First-principles data

PbRuO4 [Cmmm, No. 65] (at p = 12 GPa) was studied in DFT-LDA, where its D(E) averaged from about 0.4 eV below to about 0.4 eV above EF equals 0.568 states/eV per atom and its highest spin moment of any atom equals 0.844 Bohr magnetons.